rev-vdW-DF2 predicts that adsorbed SiF₂CH₃ on Co/Si-terminated CoSi(100) (remark: this method missed its lab check) has a reaction energy of formation from gaseous CH₄, SiH₄, HF and H₂ of -3.35 eV.
r2SCAN+rVV10//rev-vdW-DF2 gives CHC surface species on an MoSi₂(112) slab (tetragonal, Si-terminated) (remark: the same calculation in rev-vdW-DF2 missed its lab check) a formation energy w.r.t. CH₄(g) + H₂(g) of 2.71 eV.